Simulation summary

* K2SO4 (Pnma): r2SCAN+rVV10 energy of formation -2.10 eV/atom; vs experiment: formation enthalpy = -1434 kJ/mol (298 K)
* Cs2Ti2BeAs4 (P42/mcm): r2SCAN+rVV10 bulk modulus 34 GPa